Computed values

When an O atom (neighbours Ga at 1.89 Å (which has 3 O), Zn at 1.93 Å (4 O), In at 2.11 Å (5 O); 3.18 Å from the defect) at an O vacancy (charge 0; the missing O was bonded to 2 In, 1 Ga and 1 Zn; nearest metals Zn at 1.7 Å, Ga at 1.7 Å, In at 2.6 Å, In at 3.0 Å and In at 3.7 Å) in amorphous multicomponent oxide with In, Ga and Zn cations in a mole ratio of 3:2:1 is calculated with r²SCAN ΔSCF (remark: not checked against measurements; a learned potential made the glass), the O 1s binding energy relative to the average for oxygen in the defect-free film is -0.57 eV. We ran LAK with a full core hole on r²SCAN geometries on an O atom (neighbours Zn at 1.90 Å (which has 4 O), Zn at 2.03 Å (5 O), In at 2.19 Å (5 O), In at 2.29 Å (5 O)) in amorphous multicomponent oxide with In, Ga and Zn cations in a mole ratio of 3:1:2 (defect-free quenched configuration #1, spectral broadening 1 eV, measured ZnO peak used as the energy calibration standard) (remark: such values missed their lab check; a learned potential made the glass) and found that its photon energy at which the O K-edge absorption cross section first reaches 0.25 Mb is 531.46 eV, its centroid energy of the O K-edge absorption spectrum between 528 and 548 eV is 538.45 eV, its O K-edge XANES peak energy (peak 1 of 2) is 533.0 eV and its absorption peak position E_peak at the O K edge (peak 2 of 2) is 538.3 eV. We ran DFT-r2SCAN on an O atom (bonded to 2 In, 1 Ga and 1 Zn; 3.88 Å from the defect) at an O vacancy holding one H (charge +1; as H on metal; the missing O was bonded to 2 In and 1 Zn; nearest metals Zn at 1.9 Å, In at 2.1 Å, In at 2.3 Å, Ga at 3.2 Å and Ga at 3.3 Å) in a-InGaZnO₄ (cooling rate 270 K/ps) (remark: not checked against measurements; a learned potential made the glass; without the cell's charged background, about 0.2 eV higher per unit of positive charge; with the core hole its sign may differ) and found that its ΔEB(O 1s, initial state) with respect to the pristine-film O average is 0.27 eV and its change in the atom's initial-state O 1s binding energy on introducing the defect is 0.13 eV. When the mean line of the regular O atoms 3 to 5.5 Å from the metal in the amorphous SiO2 in a stack of amorphous SiO₂ sandwiched between two Pt(111) electrodes is calculated with r²SCAN ΔSCF (remark: one small model of the interface; the stack has a lower, rebuilt form; the oxide's binding energies are probably too high), the O 1s CEBE (zero at EF, scale calibrated to one measured line) is 532.08 eV. When the [B(OH)₃-OSiH₃]⁻ + OH⁻ reaction (B–O bond cleavage, aqueous, cluster model of borosilicate glass) (3 additional explicit water molecules, 1 M etchant, dissociative pathway) is calculated with DLPNO-CCSD(T)/CBS//B3LYP-D4 plus ωB97M-V/SMD solvation (remark: this method missed its lab check; continuum solvation is poor at so high a charge), the Gibbs free energy barrier at 25 °C (largest rise from the reactants or any preceding minimum) is 62.8 kJ mol⁻¹ and the common logarithm of the transition-state theory (TST) rate per bond per second in 1 molar etchant at 25 °C is 1.8. We ran RPBE on rescaled r²SCAN geometries on a freestanding [101̄0]-oriented nanowire, 1.23 nm in diameter, of TaN (P6̄m2) (56-atom Ta₂₈N₂₈ repeat unit) (remark: this method missed its lab check on elements' work functions) and found that its work function Φ is 3.91 eV. We ran LAK on r²SCAN geometries on an O atom (bonded to 1 In and 2 Ga; 3.54 Å from the defect) at an O vacancy (charge 0; the missing O was bonded to 1 In and 2 Ga; nearest metals Ga at 1.6 Å, In at 2.2 Å, Ga at 3.1 Å, Ga at 3.7 Å and In at 3.8 Å) in amorphous In-Ga oxide (In:Ga = 1:1) (remark: such values missed their lab check; a learned potential made the glass) and found that its electric quadrupole coupling constant C_Q of the O-17 nucleus is 5.01 MHz. We ran DFT-HSE06 on a Ge dangling bond (backed by three Ge) with added H near the interface of nitrided GeO2 on Ge(001) (0.9 Å deep in Ge, measured from interface 1) (remark: one site in one model; a lower structure may be missing; not checked against measurements) and found that its reaction energy ΔE for passivation with a reservoir of H₂ molecules (Fermi level in the middle of the germanium band gap, negative when exothermic) is -0.44 eV. We ran RPBE//r²SCAN+rVV10 on the etch step (*O)2TiF2 + HF(g) + H2O(g) → (*O)TiF3 + *OH + H2O(g) (HF breaking the Ti-O back bond, with H2O as the proton's relay; once the site has reacted with 1 HF; Ti in place of the reacting Si atom; the site also has a dative bond to *OH) on α-cristobalite SiO2(101) with 4.9 single silanols per nm² (1.63 nm² cell) (remark: not checked against measurements) and found that its combined adsorption energy E_ads of both molecules in the pre-reaction complex (negative if favourable) is -0.47 eV, its reaction energy from separated reactants to separated products is -0.12 eV, its adsorbed product complex energy with respect to the isolated reactants is -0.35 eV and its E_des of the gaseous product is 0.23 eV. We ran HISS on an O vacancy decorated with NH near the interface of amorphous Al₂O₃ on amorphous InGa₃Zn₂O₈ (at a depth of 0.7 Å in amorphous Al₂O₃ from interface 1) (remark: one site in one model; includes a wider rearrangement of the stack; not checked against measurements) and found that its NH binding energy (positive = bound) vs. the free radical, charge state +1 before and after is 4.30 eV and its NH binding energy (positive = bound) vs. the free radical, charge state 0 before and after is 7.48 eV. When the gas-phase dissociation AsH2(OMe) → AsH(OMe) + H is calculated with r²SCAN-D4//ωB97X-D3(BJ) (remark: not checked against measurements), the BDE(0 K) is 2.88 eV. When H/Pd(111) with 3.8 H atoms nm⁻² adsorbed on the originally clean surface (surface unit cell of 0.79 nm²) is calculated with rev-vdW-DF2//r²SCAN+rVV10 (remark: its electronic state is in doubt; r2SCAN+rVV10 missed its lab check on level shifts; r2SCAN+rVV10's magnetism here may be an artefact), the Φ is 5.56 eV and the work function shift with respect to the unmodified surface is 0.06 eV. When the bond scission of adsorbed NHN that gives NH* and N* on ruthenium (101̄1) is calculated with rev-vdW-DF2 (remark: this method missed its lab check), the activation energy from the adsorbed reactant is 0.50 eV. We ran r²SCAN+rVV10 on a free-standing (100) film of 6 cation layers cut from polar orthorhombic (Pca21) Hf0.5Zr0.5O2 (polar axis c, Hf and Zr in alternate planes, with 2 NH3 taken up on each face per 26 Å² cell) (remark: not checked against measurements) and found that its polar displacement at the film center normalized to the bulk value (along the bulk polar direction) is 91 %, its in-plane cation–anion polar displacement magnitude δ∥ at the film center is 0.263 angstrom and its out-of-plane cation displacement relative to the anions at the slab centre (towards the positive face) is 0.008 angstrom. We ran PBE0-D3(BJ)/SMD//B3LYP-D4 on the cleavage of the Si–Si bond in the Si cluster model Si(OH)₃-SiH₃ by aqueous OH⁻ (with 2 extra explicit water molecules and 1 M etchant, via an associative route) (remark: this method missed its lab check) and found that its Gibbs free energy barrier at 25 °C (largest rise from the reactants or any preceding minimum) is 52.8 kJ mol⁻¹ and its common logarithm of the transition-state theory (TST) rate per bond per second in 1 molar etchant at 25 °C is 3.5. We ran DFT-r2SCAN on the Σ25 (534)[11-2] symmetric tilt grain boundary in CsCl-type NiAl (remark: not checked against measurements) and found that its grain boundary energy (γgb) is 1.181 J m⁻² and its area-normalised excess volume is 0.29 angstrom. When gaseous WF3 (10 Pa in N₂ diluent (100 Pa)) is calculated with unimolecular rate theory on ωB97M-V//PBE0-D3(BJ) (remark: this method missed its lab check on main-group rates; spin-orbit coupling is treated only roughly; a ground state's spin is unsure), the upper bound on the total one-step unimolecular decomposition rate constant, as log10(k/s⁻¹), at 100 °C is -57.3, the upper bound on the total one-step unimolecular decomposition rate constant, as log10(k/s⁻¹), at 200 °C is -42.4, the upper bound on the total one-step unimolecular decomposition rate constant, as log10(k/s⁻¹), at 300 °C is -32.8 and the upper bound on the total one-step unimolecular decomposition rate constant, as log10(k/s⁻¹), at 400 °C is -26.1. When antipolar orthorhombic (Pbca) ZrO2 with Ge on 6.25% of the cation sites (clamped to the polar phase's (001) plane at -2% biaxial strain, in its own lowest orientation, one quasi-random Zr30Ge2O64 cell) is calculated with DFT-r2SCAN (remark: not checked against measurements), the ΔE relative to the polar Pca2_1 film is 1.0 meV per formula unit. When Ge at an interstitial site in Si (total spin moment of 1 μB in the +1 charge state and 0 μB in the 0 charge state, with a metastable structure in the +1 charge state) is calculated with DD-r²SCAN (remark: one charge is never the lowest (negative U); such values missed their lab check), the lattice relaxation energy in charge state +1, starting from the relaxed structure of charge state 0 is 0.26 eV and the lattice relaxation energy in charge state 0, starting from the relaxed structure of charge state +1 is 0.32 eV. We ran r²SCAN+rVV10 on tetragonal P42/nmc Hf₀.₅Zr₀.₅O₂ with Sn substituting 6.25% of the cations (zero stress, one Hf₁₅Zr₁₅Sn₂O₆₄ special quasirandom structure (SQS)) and found that its average Bader charge of Sn is 2.58 e, its average Bader charge of Hf is 2.73 e, its average Bader charge of Zr is 2.70 e and its average Bader charge of O is -1.35 e. When self-trapped holes (a peroxide at charge +2) in amorphous In-Ga oxide (In:Ga = 1:2) (on atoms within a few Å of an O site at the top of the valence band, originally bonded to Ga at 1.84 Å, Ga at 1.88 Å, Ga at 1.96 Å, Fermi level at the conduction band minimum, against the perfect film) is calculated with DFT-HSE06 (remark: a learned potential made the glass; not checked against measurements, and a related check on crystals missed; one site in one model), the E^f (q = +2) is 3.95 eV. We ran RPBE//r²SCAN+rVV10 on the ligand transfer F* + GaCl3 → Cl* + GaFCl2, which hands Cl to a top Zn atom (originally bonded to 4 F and 1 O) on fluorine-passivated wurtzite ZnO(101̄0) with 11.9 fluorine atoms per nm² (surface unit cell of 1.34 nm²) (remark: not checked against measurements; the surface is metastable, as it has a lower form) and found that its E_ads of the reactant prior to reaction (more negative = stronger binding) is 0.72 eV and its ΔE_rxn (separated reactants → separated products, lowest-energy surface configuration found) is -0.04 eV. We ran binary-encounter-Bethe (BEB) theory on Hartree-Fock orbitals with an ωB97M-V threshold on gaseous SiCl(NCO) (name: chloro(isocyanato)silicon) (remark: not checked against measurements) and found that its k_ion (Maxwellian electrons, kBT = 2 eV) is 2.2e-16 m³/s, its k_ion (Maxwellian electrons, kBT = 3 eV) is 1.8e-15 m³/s, its k_ion (Maxwellian electrons, kBT = 5 eV) is 1.2e-14 m³/s and its k_ion (Maxwellian electrons, kBT = 10 eV) is 6.5e-14 m³/s. We ran DFT-r2SCAN on polar orthorhombic (Pca21) Hf₀.₅Zr₀.₅O₂ with Lu on 6.25% of the cation sites and compensating vacancies on 1.56% of the O sites ((001) film, biaxial strain ε = +2%, one quasi-random cation arrangement in a Hf₁₅Zr₁₅Lu₂O₆₃ cell) (remark: not checked against measurements) and found that its mean static dielectric constant at fixed strain is 25.8, its through-thickness static dielectric constant at fixed strain is 27.0, its mean optical dielectric constant is 4.78, its ε11^S (static, a = long axis) is 21.3, its εb at fixed strain (static) is 29.2 and its ε33^S (static, polar axis c) is 27.0.